{"formula": "cyclo[C(CH₂CH₃)(SiI)CHCHCHCH]* decomposition to adsorbed ethylcyclopentadienyl and SiI* over Ni/Si-terminated NiSi(111)", "xc": "harmonic transition-state theory on RPBE//rev-vdW-DF2", "lg(k_fwd/s⁻¹) at 200 °C": 7.6, "lg(k_fwd/s⁻¹) at 300 °C": 8.8, "lg(k_fwd/s⁻¹) at 400 °C": 9.6, "log10 of the reverse reaction rate per site in s⁻¹ at unit coverages and 300 °C": -1.8}